crystal, symmetry, method, result
Mo6NaSe8, No. 148, DFT (r2SCAN), ε_2^inter(3 eV) 12; ε_2^inter(5 eV) 12
ZnAg2, No. 164, DFT (r2SCAN), ε_2^inter(0.5 eV) 5.2; ε_2^inter(0.75 eV) 1.3; ε_2^inter(1 eV) 0.66; ε_2^inter(1.25 eV) 2.1; ε_2^inter(1.5 eV) 8.1; ε_2^inter(2 eV) 4.5
AgSrBa, No. 107, DFT (r2SCAN), ε_2^inter(3 eV) 4.2; ε_2^inter(5 eV) 3.1
Ti3Ta2MoB4, Amm2, DFT (r2SCAN), ε_2^inter(0.5 eV) 60; ε_2^inter(0.75 eV) 36; ε_2^inter(1 eV) 24; ε_2^inter(1.25 eV) 21; ε_2^inter(1.5 eV) 21; ε_2^inter(2 eV) 25
Bi2Pt3S2, No. 12, DFT (r2SCAN), ε_2^inter(3 eV) 13; ε_2^inter(5 eV) 6.5
PdAuGa2, C2/m, DFT (r2SCAN), ε_2^inter(0.5 eV) 52; ε_2^inter(0.75 eV) 28; ε_2^inter(1 eV) 14; ε_2^inter(1.25 eV) 11; ε_2^inter(1.5 eV) 9.9; ε_2^inter(2 eV) 9.1
Ta3RuRh2, Imma, DFT (r2SCAN), ε_2^inter(0.5 eV) 95; ε_2^inter(0.75 eV) 39; ε_2^inter(1 eV) 20; ε_2^inter(1.25 eV) 17; ε_2^inter(1.5 eV) 17; ε_2^inter(2 eV) 22
Al5AuLa, No. 123, DFT (r2SCAN), ε_2^inter(0.5 eV) 44; ε_2^inter(0.75 eV) 43; ε_2^inter(1 eV) 40; ε_2^inter(1.25 eV) 28; ε_2^inter(1.5 eV) 22; ε_2^inter(2 eV) 21
Y2PtAu3, Pmm2, DFT (r2SCAN), ε_2^inter(0.5 eV) 56; ε_2^inter(0.75 eV) 38; ε_2^inter(1 eV) 28; ε_2^inter(1.25 eV) 20; ε_2^inter(1.5 eV) 14; ε_2^inter(2 eV) 8.8
Pd8Al2B, C2/m, DFT (r2SCAN), ε_2^inter(0.5 eV) 100; ε_2^inter(0.75 eV) 49; ε_2^inter(1 eV) 29; ε_2^inter(1.25 eV) 24; ε_2^inter(1.5 eV) 21; ε_2^inter(2 eV) 18
Zn4PtNi2, No. 139, DFT (r2SCAN), ε_2^inter(0.5 eV) 51; ε_2^inter(0.75 eV) 32; ε_2^inter(1 eV) 38; ε_2^inter(1.25 eV) 31; ε_2^inter(1.5 eV) 30; ε_2^inter(2 eV) 13
Sn4Ir3NiSr2, No. 115, DFT (r2SCAN), ε_2^inter(0.5 eV) 77; ε_2^inter(0.75 eV) 55; ε_2^inter(1 eV) 38; ε_2^inter(1.25 eV) 26; ε_2^inter(1.5 eV) 20; ε_2^inter(2 eV) 13
ZnZr2N, No. 194, DFT (r2SCAN), ε_2^inter(3 eV) 12; ε_2^inter(5 eV) 6.5
RuNiY2, No. 225, DFT (r2SCAN), ε_2^inter(0.5 eV) 74; ε_2^inter(0.75 eV) 60; ε_2^inter(1 eV) 47; ε_2^inter(1.25 eV) 27; ε_2^inter(1.5 eV) 17; ε_2^inter(2 eV) 12
Ru2MgY2, No. 127, DFT (r2SCAN), ε_2^inter(0.5 eV) 43; ε_2^inter(0.75 eV) 43; ε_2^inter(1 eV) 39; ε_2^inter(1.25 eV) 31; ε_2^inter(1.5 eV) 29; ε_2^inter(2 eV) 27
Ti4N5, No. 87, DFT (r2SCAN), ε_2^inter(3 eV) 10; ε_2^inter(5 eV) 9.3